Calculated properties

| compound | symmetry | method | ΔHf [eV per atom] |
|---|---|---|---|
| RbKVSeO5F | P2_1/c, #14 | DFT (r2SCAN) | -2.06 |
| AgZn2AlSe3S | Cm, #8 | r²SCAN+rVV10 | -0.80 |